Simulation summary

With SevenNet-l3i5 (machine-learned potential), we obtain for VMo6 [#166] a Voigt–Reuss–Hill shear modulus of 40.42 GPa, an isotropic Young's modulus in the Voigt–Reuss–Hill (VRH) scheme of 115.2 GPa, a C11 of 307.7 GPa, a C12 of 228.4 GPa, a C13 of 235.6 GPa and a C33 of 300.2 GPa.
With rVV10, we obtain for HfP2O6F2 [#164] a Voigt–Reuss–Hill shear modulus of 30.61 GPa, an isotropic Young's modulus in the Voigt–Reuss–Hill (VRH) scheme of 72.97 GPa, a C11 of 170.8 GPa, a C12 of 56.43 GPa and a C13 of 18.78 GPa.
With HSE, we obtain for RbLiCdTe2 [#119] a Voigt–Reuss–Hill shear modulus of 9.19 GPa, an isotropic Young's modulus in the Voigt–Reuss–Hill (VRH) scheme of 23.68 GPa, a C11 of 45.20 GPa, a C12 of 5.58 GPa, a C13 of 9.20 GPa and a C33 of 30.55 GPa.
With MACE-MPA-0 (machine-learned potential), we obtain for WTiO4 [#4] a Voigt–Reuss–Hill shear modulus of 60.17 GPa, an isotropic Young's modulus in the Voigt–Reuss–Hill (VRH) scheme of 160.8 GPa, a νH of 0.336, a polycrystalline longitudinal sound velocity of 5.671 km s⁻¹, a polycrystalline shear wave velocity of 2.818 km s⁻¹ and a ΘD (elastic) of 425.9 K.
With EAM (force field), we obtain for Ta3Mo5 [#107] a Voigt–Reuss–Hill shear modulus of 99.24 GPa, an isotropic Young's modulus in the Voigt–Reuss–Hill (VRH) scheme of 261.3 GPa, a C11 of 371.9 GPa, a C12 of 162.2 GPa, a C13 of 175.2 GPa and a C33 of 364.6 GPa.
With PET-OMat-S (machine-learned potential), we obtain for WPtCu [P4/nmm] a Voigt–Reuss–Hill shear modulus of 85.53 GPa, an isotropic Young's modulus in the Voigt–Reuss–Hill (VRH) scheme of 226.7 GPa, a C11 of 397.5 GPa, a C12 of 126.8 GPa, a C13 of 159.8 GPa and a C33 of 273.9 GPa.
Calculations on TaPt [#51] with PET-OMat-S (machine-learned potential) yield a Voigt–Reuss–Hill shear modulus of 112.2 GPa, an isotropic Young's modulus in the Voigt–Reuss–Hill (VRH) scheme of 290.2 GPa, a νH of 0.293, a polycrystalline longitudinal sound velocity of 4.492 km s⁻¹, a polycrystalline shear wave velocity of 2.431 km s⁻¹ and a ΘD (elastic) of 317.7 K.
With GGA-PBEsol, we obtain for Hf2IrRhAs2 [P-4m2] a Voigt–Reuss–Hill shear modulus of 61.75 GPa, an isotropic Young's modulus in the Voigt–Reuss–Hill (VRH) scheme of 165.4 GPa, an energy of mixing ΔE_mix (reference states: HfRhAs and HfIrAs, both in space group F-43m) of 0.837 meV/atom, a νH of 0.339, a polycrystalline longitudinal sound velocity of 4.578 km s⁻¹ and a polycrystalline shear wave velocity of 2.257 km s⁻¹.
Calculations on In2MnZr2S6 [C2/m] with GGA-PBEsol (remark: not the ground state) yield a Voigt–Reuss–Hill shear modulus of 25.63 GPa, an isotropic Young's modulus in the Voigt–Reuss–Hill (VRH) scheme of 62.38 GPa, a maximum local spin moment of 4.113 μ_B, a νH of 0.217, a polycrystalline longitudinal sound velocity of 4.005 km s⁻¹ and a polycrystalline shear wave velocity of 2.408 km s⁻¹.
Calculations on YZn2Ga2 [#139] with HSE yield a Voigt–Reuss–Hill shear modulus of 42.42 GPa, an isotropic Young's modulus in the Voigt–Reuss–Hill (VRH) scheme of 108.2 GPa, a C11 of 124.0 GPa, a C12 of 50.16 GPa, a C13 of 60.22 GPa and a C33 of 133.2 GPa.
With MACE-MPA-0 (machine-learned potential), we obtain for RuZn4 [#87] a Voigt–Reuss–Hill shear modulus of 31.74 GPa, an isotropic Young's modulus in the Voigt–Reuss–Hill (VRH) scheme of 85.71 GPa, a C11 of 130.8 GPa, a C12 of 60.17 GPa, a C13 of 92.48 GPa and a C33 of 109.0 GPa.
With GGA-PBEsol, we obtain for WMo2Cr [P4/mmm] a Voigt–Reuss–Hill shear modulus of 120.5 GPa, an isotropic Young's modulus in the Voigt–Reuss–Hill (VRH) scheme of 317.1 GPa, a C11 of 491.3 GPa, a C12 of 176.4 GPa, a C13 of 186.7 GPa and a C33 of 493.6 GPa.